crystal	case	theory	remark	result
Hf0.52Al0.48O0.7N0.7 glass	-	r²SCAN+rVV10	a learned potential made the glass	density 7.28 g/cm³
amorphous As49Ga9Se31.9Te10.1	-	a learned potential	-	density 4.654 g/cm³; number density 34.581 atoms/nm³; mean coordination 2.744
amorphous SrTiO3	interstitial Cl, mean over sites	HSE	this method failed its lab check; a learned potential made the glass	effective correlation energy U (charge 0) -0.79 eV
non-crystalline Ni32Fe30Ta20P18	-	r²SCAN	a learned potential made the glass	density 10.2 g/cm³
amorphous Zr2Al2O7	Mg on Al's site, mean over sites	HSE	this method failed its lab check; a learned potential made the glass	transition level above valence band (0/-1) 1.02 eV; transition level below conduction band (0/-1) 4.25 eV
Si0.22C0.18N0.21H0.39 glass (ρ = 2.007 g/cm³)	-	r²SCAN+rVV10	a learned potential made the glass; this method failed its lab check; its conductivities tend to be low	Allen-Feldman thermal conductivity (100 K) 0.324 W/(m K); Allen-Feldman thermal conductivity (150 K) 0.476 W/(m K); Allen-Feldman thermal conductivity (200 K) 0.586 W/(m K); Allen-Feldman thermal conductivity (250 K) 0.667 W/(m K); Allen-Feldman thermal conductivity (400 K) 0.811 W/(m K); Allen-Feldman thermal conductivity (500 K) 0.861 W/(m K)
B0.45N0.45H0.1 glass (ρ = 2.559 g/cm³)	-	r²SCAN+rVV10	a learned potential made the glass; this method failed its lab check; its conductivities tend to be low	Allen-Feldman thermal conductivity at 300 K 1.66 W/(m K); thermal diffusivity at 300 K 0.748 mm²/s
Al2O3-SiO2-HfO2 glass (molar ratio 43.9:46:10.1)	-	r²SCAN	a learned potential made the glass	static dielectric constant 7.239
Te83P11Ge6 glass	-	r²SCAN+rVV10	a learned potential made the glass	density 5.459 g/cm³; Young's modulus 20.563 GPa; mean coordination 2.396; mean bond length 2.724 Å; formation energy 0.126 eV/atom
W62Zr21N17 glass	-	r²SCAN	a learned potential made the glass; some cells are partly ordered; this method failed its lab check	total thermal conductivity at 300 K 4.47 W/(m K); electronic thermal conductivity at 300 K 3.96 W/(m K); vibrational thermal conductivity at 300 K 0.51 W/(m K)
Al50N50 glass	Al_i, mean over sites, Fermi level at the valence band's top, against fcc Al	r²SCAN	the same calculation in HSE06 failed its lab check in oxides; a learned potential made the glass	formation energy (charge +3) -2.67 eV; formation energy (charge +2) -1.15 eV; formation energy (charge +1) 0.32 eV
Ta2O5-TeO2 glass (molar ratio 34.2:65.8)	-	r²SCAN+rVV10	a learned potential made the glass; this method failed its lab check; its conductivities tend to be low	Allen-Feldman thermal conductivity at 300 K 0.570 W/(m K); thermal diffusivity at 300 K 0.271 mm²/s
amorphous In39Ga30Zn19Sn12 oxide	-	r²SCAN+rVV10	a learned potential made the glass	harmonic heat capacity (100 K) 0.183 J/(g K); harmonic heat capacity (150 K) 0.266 J/(g K); harmonic heat capacity (200 K) 0.330 J/(g K); harmonic heat capacity (250 K) 0.377 J/(g K); harmonic heat capacity (300 K) 0.412 J/(g K); harmonic heat capacity (400 K) 0.455 J/(g K)
ZnO-Al2O3 glass (molar ratio 76.5:23.5)	-	r²SCAN+rVV10	a learned potential made the glass; this method failed its lab check; its conductivities tend to be low	Allen-Feldman thermal conductivity at 300 K 0.789 W/(m K); thermal diffusivity at 300 K 0.311 mm²/s
Si0.73H0.27 glass (ρ = 2.288 g/cm³)	-	r²SCAN+rVV10	a learned potential made the glass	harmonic heat capacity (500 K) 0.979 J/(g K); harmonic heat capacity (600 K) 1.02 J/(g K)
C0.67H0.33 glass (ρ = 2.654 g/cm³)	-	r²SCAN+rVV10	a learned potential made the glass; the glass is under strong stress	pressure 22.7 GPa